Crystal	Symmetry	Method	Result
CrNi15Sb4	P4/mmm	r2SCAN meta-GGA	d_NN(Cr–Ni) 2.50 angstrom; smallest nickel–nickel separation d_min 2.50 angstrom; d_NN(Ni–Sb) 2.58 angstrom
platinum indium arsenide Pt5InAs	No. 123	r2SCAN meta-GGA	d_NN(Pt–As) 2.52 angstrom; d_NN(Pt–In) 2.84 angstrom
barium yttrium chromium fluoride Ba2YCr2F11	No. 145	r²SCAN+U	d_NN(Cr–F) 1.95 angstrom; d_NN(Y–F) 2.14 angstrom; d_NN(Ba–F) 2.64 angstrom
sodium bismuth protactinium sulfide NaBi2PaS6	No. 146	r²SCAN+rVV10	d_NN(Pa–S) 2.64 angstrom; d_NN(Na–S) 2.77 angstrom; d_NN(Bi–S) 2.78 angstrom
copper gold germanide Cu2Au8Ge	No. 71	r2SCAN meta-GGA	d_NN(Cu–Au) 2.67 angstrom; d_NN(Au–Ge) 2.69 angstrom
EuVSi2O7	No. 5	r²SCAN+U	d_NN(Si–O) 1.61 angstrom; d_NN(V–O) 1.92 angstrom; d_NN(Eu–O) 2.29 angstrom
Mn-Pd-Au compound Mn3Pd3Au2	No. 47	r2SCAN meta-GGA	d_NN(Mn–Pd) 2.70 angstrom; d_NN(Mn–Au) 2.74 angstrom; d_NN(Pd–Au) 2.78 angstrom
cesium lanthanum cerium selenide Cs4LaCe3Se8	No. 166	r²SCAN+rVV10	d_NN(Ce–Se) 3.00 angstrom; d_NN(La–Se) 3.03 angstrom; d_NN(Cs–Se) 3.60 angstrom
copper indium uranium selenide CuInUSe3	No. 63	r²SCAN+rVV10	d_NN(Cu–Se) 2.42 angstrom; d_NN(U–Se) 2.83 angstrom; d_NN(In–Se) 3.27 angstrom
BaMn8O16	P2/c	r²SCAN+U	d_NN(Mn–O) 1.82 angstrom; d_NN(Ba–O) 2.85 angstrom
chromium palladium nitride Cr3PdN	No. 115	r2SCAN meta-GGA	d_NN(Cr–N) 1.97 angstrom; d_NN(Cr–Pd) 2.75 angstrom
rhodium tin boride Rh3SnB	No. 166	r2SCAN meta-GGA	d_NN(Rh–B) 2.13 angstrom; d_NN(Rh–Sn) 2.75 angstrom
CaLaAgS3	Cmcm	r2SCAN meta-GGA	d_NN(Ag–S) 2.50 angstrom; d_NN(Ca–S) 2.87 angstrom; d_NN(La–S) 2.89 angstrom
Cs3Ag3Sb2	R-3m	r²SCAN+rVV10	d_NN(Ag–Sb) 2.70 angstrom; d_NN(Cs–Sb) 3.78 angstrom; smallest cesium–cesium separation d_min 3.96 angstrom
ordered Zr0.5Ti0.5Rh3	No. 194	r2SCAN meta-GGA	smallest rhodium–rhodium separation d_min 2.73 angstrom; d_NN(Zr–Rh) 2.73 angstrom; d_NN(Ti–Rh) 2.74 angstrom
Co-Pt-Zn compound CoPt2Zn	No. 65	r2SCAN meta-GGA	d_NN(Co–Pt) 2.65 angstrom; d_NN(Pt–Zn) 2.65 angstrom